Relaxed structures from a DFT study of P on Si's site at the C core of the basal 90° Shockley partial in SiC (P63mc)

They can include metastable forms and reference structures, such as a clean host or a free molecule. Learned potentials proposed many of the starting structures, and made any amorphous part.

The defect in the dipole's cell (C448PSi447, charge -1), relaxed in r2SCAN:
896
Lattice="19.5304 -20.1947 -1.4829 17.7455 20.1947 1.5496 0 0 12.3107" pbc="T T T"
Si 5.298 -2.263 -0.061
C 19.096 -17.971 -0.022
Si 20.899 -17.349 -0.017
C 20.983 -15.454 0.001
C 15.688 -15.422 -0.011
Si 17.463 -14.801 -0.003
Si 22.779 -14.836 0.007
C 17.499 -12.907 0.016
C 22.816 -12.928 0.028
Si 15.736 -12.272 0.015
Si 21.043 -12.292 0.025
Si 26.39 -12.328 0.046
C 10.428 -10.406 0.02
C 15.735 -10.393 0.03
C 21.053 -10.395 0.041
Si 13.961 -9.77 0.028
Si 19.273 -9.762 0.039
C 8.645 -7.939 0.005
C 13.939 -7.891 0.041
Si 10.412 -7.328 0.026
C 10.398 -5.473 0.04
C 31.807 -5.319 0.029
Si 6.919 -4.852 -0.021
Si 28.177 -4.578 0.036
C 6.973 -2.998 -0.048
C 33.726 -2.812 -0.001
C 28.166 -2.603 0.001
Si 31.961 -2.15 -0.02
C 26.399 -10.406 0.052
Si 24.62 -9.756 0.05
C 19.251 -7.865 0.055
C 24.615 -7.837 0.063
C 29.97 -7.829 0.051
Si 15.695 -7.253 0.051
Si 21.023 -7.234 0.062
Si 26.398 -7.184 0.065
C 15.643 -5.37 0.071
C 20.97 -5.342 0.081
C 26.382 -5.26 0.079
Si 12.127 -4.796 0.065
Si 17.391 -4.725 0.079
Si 22.739 -4.696 0.091
C 12.063 -2.912 0.102
C 17.278 -2.833 0.099
C 22.624 -2.801 0.119
Si 10.289 -2.368 0.114
Si 15.478 -2.215 0.101
Si 20.797 -2.188 0.11
Si 26.226 -2.076 0.13
C 15.255 -0.33 0.125
C 20.584 -0.304 0.129
Si 18.778 0.323 0.114
Si 13.414 0.276 0.154
Si 24.051 0.37 0.19
C 25.844 -0.22 0.298
C 9.851 -0.539 0.38
C 8.219 -0.527 1.104
C 29.615 -0.194 1.303
Si 31.404 0.388 1.427
Si 18.242 -17.333 1.518
C 18.327 -15.44 1.535
Si 14.833 -14.773 1.531
Si 20.112 -14.815 1.543
Si 13.091 -12.264 1.549
Si 7.764 -7.342 1.541
C 7.774 -5.49 1.528
C 4.408 -2.879 1.483
C 30.991 -2.76 1.532
Si 7.856 -2.392 1.452
Si 2.685 -2.217 1.478
Si 34.658 -2.186 1.534
Si 29.204 -2.051 1.501
C 2.871 -0.321 1.46
C 34.862 -0.292 1.499
Si 4.672 0.3 1.457
Si 36.664 0.332 1.518
C 4.908 2.185 1.472
C 31.583 2.277 1.5
Si 6.746 2.753 1.472
Si 33.358 2.883 1.517
Si 28.166 3.025 1.525
C 6.817 4.66 1.5
C 28.18 4.873 1.54
Si 29.949 5.456 1.539
C 12.206 9.774 1.547
Si 10.429 10.433 1.542
Si 15.776 10.407 1.55
C 15.796 12.309 1.532
C 21.095 12.282 1.539
Si 17.581 12.932 1.531
Si 22.867 12.889 1.541
Si 12.239 12.973 1.529
C 17.635 14.822 1.514
C 22.896 14.757 1.526
Si 14.093 15.484 1.507
Si 19.426 15.451 1.512
C 19.534 17.345 1.491
Si 17.795 17.994 1.485
C 23.653 -15.473 1.55
C 25.49 -12.955 1.58
C 14.856 -12.89 1.55
C 20.152 -12.914 1.561
Si 18.384 -12.283 1.559
Si 23.714 -12.304 1.573
C 13.086 -10.397 1.563
C 18.388 -10.394 1.574
C 23.726 -10.396 1.586
Si 11.31 -9.793 1.559
Si 16.613 -9.762 1.572
Si 21.943 -9.76 1.584
Si 27.29 -9.756 1.595
C 11.297 -7.929 1.565
C 16.588 -7.873 1.588
C 21.929 -7.855 1.599
C 27.294 -7.825 1.601
Si 13.05 -7.286 1.58
Si 18.352 -7.243 1.595
Si 23.707 -7.215 1.605
Si 29.077 -7.175 1.589
C 13.014 -5.413 1.6
C 18.296 -5.355 1.614
C 23.666 -5.314 1.623
C 29.089 -5.239 1.577
Si 9.531 -4.895 1.588
Si 14.748 -4.746 1.612
Si 20.055 -4.715 1.623
Si 30.919 -4.661 1.565
Si 25.445 -4.649 1.628
C 9.54 -3.06 1.64
C 14.647 -2.854 1.637
C 19.938 -2.822 1.645
Si 12.856 -2.254 1.649
Si 18.128 -2.2 1.639
C 10.508 2.083 1.632
C 15.948 2.203 1.629
C 21.256 2.23 1.636
C 26.431 2.392 1.635
Si 12.306 2.765 1.625
Si 17.708 2.838 1.625
Si 22.992 2.879 1.639
C 12.239 4.668 1.591
C 17.622 4.727 1.602
C 22.926 4.763 1.606
Si 8.625 5.27 1.556
Si 14.024 5.329 1.592
Si 19.385 5.367 1.601
Si 24.667 5.436 1.593
C 8.637 7.208 1.551
C 13.994 7.238 1.572
C 19.343 7.259 1.58
C 24.646 7.306 1.576
C 29.954 7.326 1.558
Si 12.204 7.858 1.563
Si 17.562 7.88 1.575
Si 22.872 7.9 1.577
Si 28.18 7.931 1.56
C 17.551 9.771 1.556
C 22.857 9.771 1.562
Si 21.088 10.399 1.557
Si 26.397 10.393 1.564
C 25.353 -2.748 1.665
Si 23.49 -2.158 1.663
C 12.562 -0.374 1.721
C 17.928 -0.315 1.651
C 23.225 -0.279 1.714
Si 16.11 0.31 1.653
Si 21.426 0.339 1.671
Si 10.679 0.186 1.837
Si 26.624 0.546 1.88
Si 7.439 0.214 2.792
Si 28.829 0.551 2.807
C 5.578 -0.358 2.935
C 6.994 -2.974 3.01
Si 5.311 -2.254 3.006
C 32.224 -0.262 2.981
Si 2.04 0.319 3
Si 34.022 0.35 3.03
C 7.673 2.105 2.988
C 2.227 2.212 3.008
C 29.007 2.398 3.042
Si 4.042 2.825 3.014
Si 30.766 2.947 3.046
Si 5.929 5.321 3.046
C 14.968 14.839 3.05
Si 16.77 15.464 3.049
C 16.879 17.361 3.028
C 19.094 -17.969 3.057
Si 20.897 -17.347 3.067
C 20.982 -15.451 3.081
C 15.688 -15.422 3.067
Si 17.463 -14.801 3.076
Si 22.779 -14.834 3.094
C 17.499 -12.907 3.094
C 22.816 -12.927 3.109
Si 15.736 -12.273 3.092
Si 21.043 -12.291 3.105
Si 26.39 -12.327 3.128
C 10.429 -10.407 3.097
C 15.735 -10.393 3.107
C 21.053 -10.394 3.119
C 26.399 -10.405 3.131
Si 13.962 -9.772 3.105
Si 19.273 -9.762 3.117
Si 24.62 -9.756 3.129
C 8.646 -7.945 3.084
C 13.939 -7.894 3.118
C 19.251 -7.865 3.132
C 24.615 -7.836 3.141
C 29.97 -7.828 3.129
Si 10.416 -7.343 3.107
Si 15.695 -7.255 3.128
Si 21.023 -7.234 3.14
Si 26.398 -7.183 3.143
C 10.407 -5.495 3.124
C 15.645 -5.372 3.147
C 31.806 -5.319 3.107
Si 6.926 -4.847 3.052
Si 12.135 -4.809 3.145
Si 28.177 -4.578 3.113
C 33.723 -2.813 3.077
C 28.166 -2.603 3.079
Si 31.959 -2.15 3.058
C 34.2 2.241 3.055
Si 9.544 2.685 3.13
C 9.529 4.621 3.111
C 14.942 4.711 3.135
C 20.283 4.739 3.144
C 25.548 4.836 3.134
C 30.812 4.82 3.073
Si 11.322 5.292 3.122
Si 16.715 5.354 3.135
Si 22.036 5.385 3.141
Si 27.302 5.472 3.09
C 11.312 7.217 3.104
C 16.675 7.253 3.116
C 22 7.27 3.119
C 27.297 7.332 3.098
Si 9.531 7.858 3.09
Si 14.887 7.872 3.108
Si 20.223 7.886 3.116
Si 25.522 7.92 3.11
C 9.537 9.783 3.081
C 14.882 9.772 3.091
C 20.208 9.768 3.099
C 25.512 9.78 3.104
Si 13.104 10.414 3.084
Si 18.438 10.405 3.092
Si 23.738 10.391 3.1
C 13.123 12.327 3.069
C 18.453 12.298 3.073
C 23.737 12.261 3.084
Si 14.916 12.944 3.067
Si 20.23 12.919 3.074
C 20.278 14.804 3.057
Si 22.058 15.421 3.056
C 20.97 -5.342 3.158
C 26.382 -5.26 3.157
Si 17.393 -4.726 3.155
Si 22.739 -4.696 3.168
C 12.079 -2.927 3.183
C 17.281 -2.834 3.175
C 22.625 -2.801 3.196
Si 10.311 -2.398 3.209
Si 15.483 -2.216 3.176
Si 20.798 -2.188 3.186
Si 26.226 -2.077 3.207
C 15.263 -0.331 3.197
C 20.587 -0.304 3.203
Si 13.429 0.278 3.231
Si 18.783 0.324 3.186
C 13.255 2.172 3.17
C 18.616 2.216 3.167
C 23.87 2.261 3.185
Si 15.028 2.818 3.161
Si 20.365 2.853 3.169
Si 25.572 2.974 3.172
Si 24.051 0.37 3.268
C 25.843 -0.22 3.376
C 9.889 -0.567 3.489
C 8.304 -0.558 4.181
C 29.614 -0.194 4.382
Si 7.885 -2.384 4.528
C 2.91 -0.32 4.521
Si 4.745 0.287 4.504
Si 31.404 0.387 4.506
C 4.934 2.18 4.539
Si 6.777 2.76 4.544
C 17.977 19.89 4.544
Si 18.241 -17.334 4.597
C 23.661 -15.482 4.628
C 18.326 -15.441 4.613
Si 14.833 -14.773 4.609
Si 20.111 -14.816 4.622
C 14.856 -12.89 4.628
C 20.151 -12.915 4.639
Si 13.092 -12.265 4.627
Si 18.384 -12.284 4.637
C 13.087 -10.399 4.641
Si 11.312 -9.797 4.639
C 11.3 -7.936 4.646
Si 7.764 -7.341 4.618
C 7.775 -5.487 4.603
Si 30.919 -4.661 4.643
C 4.422 -2.877 4.551
C 30.991 -2.76 4.61
Si 2.699 -2.215 4.553
Si 34.657 -2.185 4.611
Si 29.204 -2.051 4.579
C 34.858 -0.291 4.574
Si 36.66 0.333 4.595
C 31.583 2.277 4.579
Si 33.358 2.883 4.595
Si 28.166 3.025 4.602
C 6.823 4.67 4.583
C 28.18 4.873 4.618
Si 8.63 5.281 4.636
Si 29.949 5.456 4.617
C 8.639 7.215 4.629
C 13.997 7.241 4.65
C 29.955 7.326 4.635
Si 12.207 7.863 4.641
Si 28.181 7.93 4.638
C 12.207 9.777 4.625
C 17.551 9.772 4.633
C 22.857 9.768 4.641
Si 10.429 10.434 4.619
Si 15.777 10.408 4.627
Si 21.089 10.399 4.635
Si 26.397 10.389 4.643
C 15.796 12.309 4.609
C 21.097 12.283 4.616
Si 17.581 12.932 4.609
Si 22.869 12.891 4.618
Si 12.239 12.973 4.606
C 17.635 14.822 4.592
C 22.901 14.764 4.6
Si 14.092 15.484 4.585
Si 19.425 15.451 4.592
C 19.533 17.345 4.571
Si 17.793 17.994 4.565
C 25.493 -12.961 4.663
Si 23.716 -12.307 4.653
C 18.388 -10.394 4.652
C 23.727 -10.397 4.664
Si 16.613 -9.763 4.65
Si 21.944 -9.761 4.662
Si 27.291 -9.754 4.673
C 16.588 -7.873 4.665
C 21.929 -7.855 4.676
C 27.294 -7.824 4.679
Si 13.052 -7.291 4.659
Si 18.352 -7.243 4.673
Si 23.707 -7.215 4.683
Si 29.077 -7.175 4.667
C 13.02 -5.42 4.679
C 18.297 -5.356 4.691
C 23.666 -5.314 4.701
C 29.089 -5.239 4.654
Si 9.539 -4.908 4.669
Si 14.753 -4.749 4.69
Si 20.056 -4.716 4.7
Si 25.445 -4.649 4.706
C 9.557 -3.081 4.721
C 14.66 -2.858 4.714
C 19.941 -2.823 4.721
C 25.352 -2.748 4.743
Si 12.874 -2.257 4.728
Si 18.134 -2.201 4.714
Si 23.489 -2.158 4.741
C 17.941 -0.316 4.722
Si 16.133 0.311 4.721
Si 21.424 0.338 4.749
C 10.524 2.086 4.699
C 15.955 2.205 4.701
C 21.255 2.23 4.714
C 26.431 2.392 4.713
Si 12.317 2.77 4.698
Si 17.713 2.84 4.7
Si 22.991 2.879 4.717
C 12.246 4.674 4.667
C 17.624 4.729 4.678
C 22.926 4.763 4.684
Si 14.028 5.333 4.669
Si 19.386 5.368 4.678
Si 24.667 5.436 4.671
C 19.344 7.259 4.658
C 24.646 7.305 4.653
Si 17.563 7.882 4.652
Si 22.872 7.898 4.655
C 12.6 -0.373 4.795
C 23.223 -0.279 4.792
Si 10.719 0.181 4.923
Si 26.623 0.546 4.958
Si 7.5 0.206 5.875
Si 28.829 0.551 5.885
C 5.622 -0.364 6.003
C 19.099 -17.972 6.133
Si 20.903 -17.354 6.14
C 15.687 -15.422 6.145
Si 6.932 -4.839 6.132
C 7.008 -2.967 6.082
Si 5.324 -2.252 6.083
Si 31.96 -2.15 6.137
C 32.226 -0.262 6.06
Si 2.049 0.317 6.061
Si 34.025 0.349 6.109
C 7.706 2.098 6.057
C 2.238 2.211 6.08
C 34.199 2.24 6.133
C 29.007 2.398 6.12
Si 4.067 2.809 6.094
Si 30.766 2.947 6.125
Si 5.94 5.307 6.134
C 13.123 12.328 6.147
Si 14.916 12.944 6.145
C 14.967 14.84 6.127
C 20.282 14.805 6.133
Si 22.064 15.425 6.134
Si 16.77 15.464 6.127
C 16.878 17.36 6.105
C 20.984 -15.456 6.158
Si 17.462 -14.801 6.154
Si 22.781 -14.84 6.168
C 17.498 -12.907 6.172
C 22.816 -12.93 6.186
Si 15.736 -12.273 6.17
Si 21.044 -12.292 6.182
Si 26.392 -12.327 6.205
C 10.429 -10.407 6.176
C 15.735 -10.393 6.185
C 21.053 -10.395 6.197
C 26.4 -10.404 6.209
Si 13.962 -9.772 6.184
Si 19.273 -9.762 6.195
Si 24.62 -9.756 6.206
C 8.646 -7.944 6.162
C 13.94 -7.894 6.199
C 19.251 -7.865 6.21
C 24.615 -7.836 6.219
C 29.97 -7.827 6.207
Si 10.418 -7.345 6.187
Si 15.696 -7.256 6.207
Si 21.023 -7.234 6.218
Si 26.398 -7.183 6.221
C 10.412 -5.499 6.205
C 15.648 -5.374 6.225
C 20.97 -5.342 6.236
C 26.382 -5.26 6.234
C 31.807 -5.318 6.185
Si 12.142 -4.814 6.223
Si 17.396 -4.728 6.233
Si 22.739 -4.696 6.246
Si 28.177 -4.578 6.191
C 33.725 -2.812 6.155
C 28.166 -2.603 6.157
C 13.279 2.179 6.237
C 18.614 2.216 6.246
Si 9.572 2.694 6.199
Si 15.041 2.825 6.235
Si 20.363 2.852 6.248
Si 25.571 2.974 6.25
C 9.54 4.629 6.185
C 14.951 4.717 6.212
C 20.282 4.739 6.222
C 25.548 4.836 6.211
C 30.812 4.82 6.151
Si 11.331 5.3 6.198
Si 16.721 5.357 6.212
Si 22.035 5.385 6.219
Si 27.302 5.472 6.167
C 11.316 7.223 6.182
C 16.678 7.255 6.193
C 22 7.27 6.198
C 27.297 7.332 6.176
Si 9.533 7.861 6.169
Si 14.891 7.876 6.185
Si 20.223 7.886 6.194
Si 25.522 7.919 6.189
C 9.538 9.786 6.159
C 14.884 9.774 6.168
C 20.208 9.768 6.176
C 25.512 9.778 6.183
Si 13.105 10.417 6.161
Si 18.438 10.405 6.17
Si 23.738 10.391 6.177
C 18.454 12.299 6.151
C 23.738 12.261 6.161
Si 20.232 12.92 6.152
C 12.099 -2.936 6.256
C 17.29 -2.836 6.252
C 22.624 -2.801 6.274
Si 10.337 -2.404 6.281
Si 15.498 -2.218 6.252
Si 20.797 -2.188 6.265
Si 26.225 -2.076 6.285
C 15.306 -0.331 6.261
C 20.585 -0.304 6.283
Si 13.5 0.285 6.281
Si 18.78 0.323 6.266
Si 24.05 0.37 6.346
C 23.87 2.261 6.263
C 9.965 -0.573 6.542
C 25.843 -0.22 6.454
C 8.415 -0.553 7.243
C 29.614 -0.194 7.46
C 4.419 -2.893 7.613
Si 7.889 -2.362 7.608
Si 2.705 -2.21 7.62
C 2.891 -0.32 7.57
Si 4.766 0.26 7.601
Si 31.404 0.387 7.584
C 4.961 2.163 7.619
Si 6.826 2.694 7.636
C 19.536 17.345 7.641
Si 17.797 17.995 7.638
C 17.978 19.891 7.608
Si 18.243 -17.335 7.672
C 23.662 -15.486 7.701
C 18.327 -15.442 7.69
Si 14.833 -14.773 7.687
Si 20.112 -14.817 7.697
C 25.494 -12.965 7.737
C 14.856 -12.89 7.706
C 20.151 -12.916 7.716
Si 13.091 -12.265 7.705
Si 18.384 -12.284 7.714
Si 23.717 -12.309 7.728
C 13.087 -10.398 7.72
C 18.389 -10.394 7.73
C 23.728 -10.398 7.741
Si 11.312 -9.794 7.719
Si 16.613 -9.763 7.728
Si 21.944 -9.761 7.739
C 11.3 -7.933 7.729
C 16.588 -7.873 7.744
Si 7.764 -7.335 7.696
Si 13.052 -7.287 7.74
Si 29.077 -7.174 7.745
C 7.777 -5.483 7.681
C 29.089 -5.239 7.732
Si 9.54 -4.897 7.745
Si 30.92 -4.661 7.72
C 30.991 -2.76 7.688
Si 34.661 -2.186 7.688
Si 29.204 -2.051 7.657
C 34.867 -0.292 7.652
Si 36.674 0.33 7.67
C 31.582 2.277 7.656
Si 33.357 2.883 7.673
Si 28.166 3.025 7.68
C 6.841 4.638 7.669
C 12.263 4.691 7.742
C 28.179 4.873 7.696
Si 8.638 5.28 7.711
Si 14.038 5.341 7.745
Si 24.667 5.436 7.749
Si 29.949 5.456 7.695
C 8.641 7.215 7.706
C 14.002 7.247 7.727
C 19.344 7.26 7.736
C 24.646 7.305 7.732
C 29.955 7.326 7.713
Si 12.212 7.868 7.718
Si 17.563 7.882 7.73
Si 22.872 7.899 7.734
Si 28.181 7.93 7.716
C 12.209 9.78 7.703
C 17.551 9.772 7.712
C 22.857 9.77 7.719
Si 10.43 10.435 7.698
Si 15.777 10.409 7.705
Si 21.09 10.4 7.713
Si 26.397 10.39 7.721
C 15.796 12.309 7.687
C 21.098 12.284 7.694
Si 17.581 12.932 7.687
Si 22.871 12.893 7.695
Si 12.239 12.973 7.684
C 17.636 14.822 7.668
C 22.907 14.763 7.675
Si 14.093 15.484 7.663
Si 19.427 15.452 7.668
Si 27.292 -9.755 7.75
C 21.929 -7.855 7.754
C 27.295 -7.824 7.756
Si 18.352 -7.243 7.752
Si 23.707 -7.215 7.761
C 13.021 -5.415 7.761
C 18.297 -5.356 7.771
C 23.666 -5.314 7.779
Si 14.757 -4.749 7.768
Si 20.056 -4.716 7.779
Si 25.445 -4.649 7.784
C 9.559 -3.076 7.785
C 14.672 -2.86 7.791
C 19.94 -2.822 7.801
C 25.352 -2.748 7.821
Si 12.895 -2.256 7.796
Si 18.133 -2.202 7.796
Si 23.489 -2.158 7.819
C 12.712 -0.369 7.82
C 17.936 -0.316 7.808
Si 16.125 0.31 7.81
Si 21.423 0.338 7.828
C 10.577 2.115 7.752
C 15.95 2.204 7.784
C 21.254 2.23 7.793
C 26.431 2.392 7.791
Si 12.344 2.792 7.765
Si 17.71 2.839 7.781
Si 22.991 2.878 7.795
C 17.623 4.728 7.757
C 22.925 4.763 7.762
Si 19.386 5.367 7.757
C 23.223 -0.279 7.87
Si 10.919 0.216 7.892
Si 26.623 0.546 8.036
Si 28.829 0.551 8.963
C 5.428 -0.428 9.097
C 32.228 -0.262 9.136
Si 8.265 0.178 9.075
Si 2.071 0.305 9.136
C 19.099 -17.972 9.209
Si 20.903 -17.355 9.212
C 20.984 -15.457 9.233
C 15.688 -15.422 9.223
Si 17.463 -14.802 9.231
Si 22.781 -14.84 9.238
C 17.498 -12.907 9.249
Si 15.736 -12.273 9.248
C 8.647 -7.938 9.239
Si 6.931 -4.818 9.203
C 7 -2.951 9.158
C 33.726 -2.813 9.232
C 28.166 -2.603 9.234
Si 5.296 -2.229 9.151
Si 31.961 -2.15 9.214
Si 34.028 0.349 9.185
C 7.833 2.081 9.152
C 2.242 2.203 9.155
C 34.201 2.24 9.21
C 29.007 2.398 9.198
Si 4.068 2.801 9.152
Si 30.766 2.947 9.202
C 30.811 4.82 9.229
Si 5.942 5.301 9.198
Si 27.302 5.472 9.245
Si 9.535 7.858 9.246
C 9.538 9.784 9.237
C 14.883 9.774 9.247
Si 13.105 10.416 9.241
Si 18.438 10.405 9.248
C 13.124 12.328 9.226
C 18.454 12.298 9.229
C 23.739 12.265 9.239
Si 14.917 12.944 9.223
Si 20.232 12.921 9.229
C 14.969 14.84 9.205
C 20.281 14.803 9.209
Si 22.063 15.426 9.204
Si 16.772 15.465 9.204
C 16.883 17.361 9.182
C 22.816 -12.93 9.261
Si 21.044 -12.293 9.258
Si 26.392 -12.329 9.279
C 10.428 -10.406 9.254
C 15.735 -10.393 9.263
C 21.053 -10.395 9.274
C 26.4 -10.406 9.285
Si 13.962 -9.771 9.262
Si 19.274 -9.762 9.272
Si 24.621 -9.757 9.283
C 13.94 -7.893 9.277
C 19.251 -7.865 9.288
C 24.616 -7.837 9.296
C 29.971 -7.828 9.284
Si 10.416 -7.333 9.267
Si 15.696 -7.254 9.286
Si 21.023 -7.234 9.295
Si 26.398 -7.183 9.298
C 10.407 -5.484 9.285
C 15.646 -5.372 9.306
C 20.97 -5.342 9.315
C 26.382 -5.26 9.312
C 31.807 -5.318 9.262
Si 12.131 -4.791 9.297
Si 17.394 -4.727 9.313
Si 22.739 -4.696 9.324
Si 28.177 -4.578 9.269
C 12.078 -2.907 9.324
C 17.285 -2.835 9.334
Si 10.313 -2.315 9.315
Si 15.489 -2.216 9.337
Si 20.797 -2.188 9.344
Si 18.778 0.323 9.348
C 13.26 2.175 9.328
C 18.613 2.216 9.325
C 23.87 2.261 9.341
Si 9.62 2.737 9.268
Si 15.031 2.819 9.32
Si 20.363 2.852 9.326
Si 25.571 2.974 9.327
C 9.565 4.652 9.259
C 14.947 4.713 9.292
C 20.282 4.739 9.301
C 25.548 4.836 9.289
Si 11.344 5.311 9.275
Si 16.718 5.355 9.292
Si 22.035 5.385 9.297
C 11.323 7.229 9.258
C 16.677 7.254 9.272
C 21.999 7.27 9.276
C 27.297 7.333 9.254
Si 14.89 7.875 9.265
Si 20.223 7.887 9.272
Si 25.522 7.92 9.267
C 20.208 9.769 9.254
C 25.512 9.78 9.261
Si 23.738 10.394 9.255
C 22.624 -2.801 9.353
Si 26.225 -2.077 9.363
C 10.11 -0.435 9.376
C 15.281 -0.331 9.361
C 20.583 -0.304 9.362
Si 13.454 0.279 9.389
Si 24.05 0.37 9.423
C 25.843 -0.22 9.531
C 29.616 -0.194 10.537
Si 4.729 0.256 10.611
Si 18.243 -17.335 10.749
C 4.417 -2.889 10.716
Si 7.808 -2.336 10.727
Si 2.699 -2.214 10.708
Si 29.205 -2.051 10.734
C 7.801 -0.532 10.659
C 2.883 -0.324 10.701
C 34.866 -0.292 10.729
Si 36.673 0.329 10.746
Si 31.406 0.387 10.661
C 4.947 2.159 10.681
C 31.583 2.277 10.734
Si 6.802 2.7 10.661
Si 33.358 2.883 10.75
C 6.837 4.634 10.732
C 17.637 14.823 10.746
Si 14.093 15.484 10.74
Si 19.43 15.453 10.744
C 19.543 17.346 10.719
Si 17.803 17.994 10.716
C 17.991 19.888 10.692
C 23.659 -15.483 10.775
C 18.327 -15.442 10.767
Si 14.833 -14.773 10.764
Si 20.112 -14.817 10.774
C 25.492 -12.962 10.81
C 14.856 -12.89 10.783
C 20.151 -12.916 10.793
Si 13.091 -12.264 10.783
Si 18.384 -12.284 10.791
Si 23.715 -12.307 10.804
C 13.086 -10.398 10.797
C 18.389 -10.394 10.807
C 23.727 -10.398 10.818
Si 11.311 -9.792 10.795
Si 16.614 -9.762 10.806
Si 21.944 -9.761 10.816
Si 27.291 -9.756 10.827
C 11.299 -7.93 10.804
C 16.588 -7.873 10.822
C 21.929 -7.855 10.832
C 27.295 -7.825 10.834
Si 7.767 -7.326 10.771
Si 13.05 -7.282 10.815
Si 18.352 -7.243 10.829
Si 23.707 -7.215 10.838
Si 29.077 -7.175 10.822
C 7.776 -5.47 10.757
C 13.013 -5.408 10.835
C 18.297 -5.355 10.849
C 29.089 -5.239 10.81
Si 9.53 -4.851 10.809
Si 14.748 -4.744 10.846
Si 30.92 -4.661 10.798
C 9.531 -2.997 10.844
C 30.992 -2.76 10.765
Si 34.661 -2.186 10.765
Si 28.166 3.025 10.758
C 12.248 4.673 10.824
C 17.622 4.727 10.836
C 22.926 4.763 10.84
C 28.179 4.873 10.773
Si 8.635 5.27 10.784
Si 14.029 5.332 10.827
Si 19.385 5.367 10.835
Si 24.667 5.436 10.827
Si 29.949 5.456 10.772
C 8.64 7.208 10.784
C 13.997 7.24 10.806
C 19.343 7.259 10.814
C 24.646 7.306 10.809
C 29.954 7.326 10.791
Si 12.208 7.863 10.799
Si 17.562 7.881 10.808
Si 22.872 7.9 10.811
Si 28.18 7.931 10.794
C 12.208 9.777 10.783
C 17.551 9.771 10.79
C 22.858 9.771 10.796
Si 10.429 10.434 10.776
Si 15.777 10.408 10.783
Si 21.09 10.402 10.79
Si 26.397 10.394 10.798
C 15.797 12.309 10.765
C 21.099 12.286 10.772
Si 17.582 12.933 10.764
Si 22.872 12.9 10.773
Si 12.239 12.973 10.762
C 22.905 14.773 10.754
C 23.666 -5.314 10.857
Si 20.055 -4.715 10.857
Si 25.445 -4.649 10.862
C 14.648 -2.853 10.871
C 19.939 -2.822 10.879
C 25.352 -2.748 10.899
Si 12.857 -2.245 10.879
Si 18.13 -2.201 10.875
Si 23.489 -2.158 10.897
C 12.573 -0.371 10.946
C 17.931 -0.315 10.888
C 23.223 -0.279 10.948
Si 16.116 0.31 10.894
Si 21.424 0.339 10.906
C 10.522 2.103 10.86
C 15.948 2.204 10.865
C 21.255 2.23 10.87
C 26.431 2.392 10.868
Si 12.315 2.766 10.861
Si 17.708 2.838 10.86
Si 22.991 2.879 10.873
Si 10.649 0.194 11
Si 26.624 0.546 11.113
Si 28.83 0.551 12.04
P 7.29 0.175 12.075
C 5.513 -0.337 12.245
C 32.228 -0.262 12.214
Si 2.039 0.315 12.223
C 7.625 2.023 12.236
C 2.234 2.208 12.235
Si 4.058 2.809 12.224
Si 34.027 0.349 12.262
C 34.201 2.24 12.287
C 29.007 2.398 12.275
Si 30.766 2.947 12.279
C 9.517 4.598 12.344
C 30.812 4.821 12.306
Si 5.935 5.307 12.266
Si 27.302 5.473 12.323
C 11.31 7.211 12.336
C 16.675 7.252 12.349
C 27.296 7.333 12.331
Si 9.53 7.855 12.324
Si 14.888 7.872 12.343
Si 20.223 7.886 12.349
Si 25.522 7.921 12.344
C 9.537 9.782 12.315
C 14.883 9.772 12.325
C 20.208 9.768 12.331
C 25.512 9.781 12.338
Si 13.105 10.415 12.319
Si 18.438 10.405 12.325
Si 23.739 10.396 12.332
C 13.124 12.327 12.303
C 18.454 12.298 12.306
C 23.74 12.268 12.316
Si 14.917 12.944 12.301
Si 20.231 12.92 12.306
C 14.969 14.84 12.283
C 20.279 14.804 12.289
Si 22.061 15.425 12.29
Si 16.772 15.465 12.281
C 16.883 17.361 12.259
C 13.253 2.171 12.41
C 18.614 2.216 12.403
C 23.871 2.261 12.418
Si 9.541 2.649 12.362
Si 15.025 2.816 12.399
Si 20.363 2.853 12.404
Si 25.572 2.974 12.405
C 14.943 4.71 12.371
C 20.282 4.739 12.378
C 25.548 4.836 12.367
Si 11.319 5.281 12.354
Si 16.715 5.353 12.37
Si 22.035 5.385 12.375
C 21.999 7.27 12.353
C 17.975 19.89 13.777
